[Co(C2H3N3)2(H2O)4]²⁺ in aqueous solution, octahedral, quartet, ligand bound by 2 ring N, protonated at ring N ×2; ligand, in any protonation state: 1,2,4-triazole | B3LYP-D4/C-PCM with no outer waters | shortest bond length from Co to the ligand's ring N 2.093 Å | longest bond length from Co to the ligand's ring N 2.101 Å | shortest Co–OH2 bond length 2.136 Å | d_max(Co–OH2) 2.188 Å